Simulation summary

| Compound | Space group | Functional | Result |
|---|---|---|---|
| Lu2SiO5 | P21/c | DFT (r2SCAN) | n(O 2p) per atom summed over filled states 5.0; occupied O 2p band centre relative to the VBM -2.37 eV |
| TaCoGa2 intermetallic | P4/mmm | DFT (r2SCAN) | interband imaginary permittivity ε″ at 3 eV 13; interband imaginary permittivity ε″ at 5 eV 10 |